Simulation summary

According to r2SCAN, rhombohedral Cd6S5Te (R3) (under uniaxial strain of +1% in the [1-100] direction) has an electron effective mass m* of 0.14 m_e.
According to MVS, orthorhombic AgGaTe2 (Amm2) (under uniaxial strain of -2.4% in the [010] direction) has an average DOS within approximately ±0.4 eV of the Fermi level of 0.165 states/eV per atom.
At the r2SCAN level, trigonal ZrCr3Al2C2 (P3m1) shows a B0 of 174 GPa.
At the PBEsol level, orthorhombic Cu3InS6 (Cmmm) shows a mean atomic volume of 17.8 Å³/atom.
According to r2SCAN+D3(BJ), monoclinic SbP5 (Cm) has a calculated band gap Eg of 0.00 eV.
According to RS-DDH, hexagonal LaYO3 (P-6m2) (-0.8% (0001) biaxial strain) has a calculated band gap Eg of 4.07 eV.
According to PBEsol, rhombohedral TiV2CrC4 (R3m) (+1.5% (0001) biaxial strain) has an average DOS within approximately ±0.2 eV of the Fermi level of 0.563 states/eV per atom, an E_strain of 7.612 meV atom⁻¹ and a ⟨σ∥⟩ (tension positive) of 8.761 GPa.
According to GW (G0W0@r2SCAN), monoclinic Ag4Ge2S4TeSe (Cm) (under biaxial strain of +2% in the (001) plane, other dimensions fixed) has a calculated direct band gap of 1.251 eV.